{"formula": "PdSeS", "sg": "#12", "xc": "r²SCAN", "imaginary part of the interband dielectric function at 0.5 eV": 0.35, "imaginary part of the interband dielectric function at 0.75 eV": 0.92, "imaginary part of the interband dielectric function at 1 eV": 7.3, "imaginary part of the interband dielectric function at 1.25 eV": 16, "imaginary part of the interband dielectric function at 1.5 eV": 18, "imaginary part of the interband dielectric function at 2 eV": 16}
{"formula": "Hf₂ZnGe", "sg": "#11", "xc": "r²SCAN", "imaginary part of the interband dielectric function at 3 eV": 12, "imaginary part of the interband dielectric function at 5 eV": 9.8}
{"formula": "La₃Al₃Si₂", "sg": "#63", "xc": "r²SCAN", "imaginary part of the interband dielectric function at 3 eV": 14, "imaginary part of the interband dielectric function at 5 eV": 8.5}
{"formula": "HfFeSi₂", "sg": "#62", "xc": "r²SCAN", "imaginary part of the interband dielectric function at 3 eV": 18, "imaginary part of the interband dielectric function at 5 eV": 15}
{"formula": "Ba₃PtAs₄", "sg": "#71", "xc": "r²SCAN+rVV10", "imaginary part of the interband dielectric function at 3 eV": 13, "imaginary part of the interband dielectric function at 5 eV": 6.8}
{"formula": "Rh₂PdCu₉", "sg": "#123", "xc": "r²SCAN", "imaginary part of the interband dielectric function at 0.5 eV": 67, "imaginary part of the interband dielectric function at 0.75 eV": 42, "imaginary part of the interband dielectric function at 1 eV": 31, "imaginary part of the interband dielectric function at 1.25 eV": 26, "imaginary part of the interband dielectric function at 1.5 eV": 23, "imaginary part of the interband dielectric function at 2 eV": 18}
{"formula": "Sc6Ga2C", "sg": "Fm-3m", "xc": "r²SCAN", "imaginary part of the interband dielectric function at 3 eV": 15, "imaginary part of the interband dielectric function at 5 eV": 11}
{"formula": "CaPd₃Sn", "sg": "#63", "xc": "r²SCAN", "imaginary part of the interband dielectric function at 3 eV": 8.7, "imaginary part of the interband dielectric function at 5 eV": 5.6}
{"formula": "SrAg₂Zn₄", "sg": "#139", "xc": "r²SCAN", "imaginary part of the interband dielectric function at 3 eV": 15, "imaginary part of the interband dielectric function at 5 eV": 3.3}
{"formula": "ScGaAl₆", "sg": "#65", "xc": "r²SCAN", "imaginary part of the interband dielectric function at 0.5 eV": 116, "imaginary part of the interband dielectric function at 0.75 eV": 76, "imaginary part of the interband dielectric function at 1 eV": 58, "imaginary part of the interband dielectric function at 1.25 eV": 57, "imaginary part of the interband dielectric function at 1.5 eV": 52, "imaginary part of the interband dielectric function at 2 eV": 42}
{"formula": "YAgZn₃", "sg": "#63", "xc": "r²SCAN", "imaginary part of the interband dielectric function at 0.5 eV": 84, "imaginary part of the interband dielectric function at 0.75 eV": 54, "imaginary part of the interband dielectric function at 1 eV": 42, "imaginary part of the interband dielectric function at 1.25 eV": 30, "imaginary part of the interband dielectric function at 1.5 eV": 20, "imaginary part of the interband dielectric function at 2 eV": 8.3}
{"formula": "LaCoSiN", "sg": "#129", "xc": "r²SCAN", "imaginary part of the interband dielectric function at 3 eV": 11, "imaginary part of the interband dielectric function at 5 eV": 5.7}
{"formula": "Sc₄SnC₂Sb", "sg": "#187", "xc": "r²SCAN", "imaginary part of the interband dielectric function at 0.5 eV": 7.3, "imaginary part of the interband dielectric function at 0.75 eV": 36, "imaginary part of the interband dielectric function at 1 eV": 20, "imaginary part of the interband dielectric function at 1.25 eV": 22, "imaginary part of the interband dielectric function at 1.5 eV": 17, "imaginary part of the interband dielectric function at 2 eV": 16}
{"formula": "Pd₂Ag", "sg": "#12", "xc": "r²SCAN", "imaginary part of the interband dielectric function at 3 eV": 11, "imaginary part of the interband dielectric function at 5 eV": 5.1}
{"formula": "NaAg₂F₄", "sg": "#141", "xc": "r²SCAN", "imaginary part of the interband dielectric function at 3 eV": 1.4, "imaginary part of the interband dielectric function at 5 eV": 0.48}
{"formula": "AgAuIn", "sg": "I4mm", "xc": "r²SCAN", "imaginary part of the interband dielectric function at 3 eV": 9.4, "imaginary part of the interband dielectric function at 5 eV": 3.4}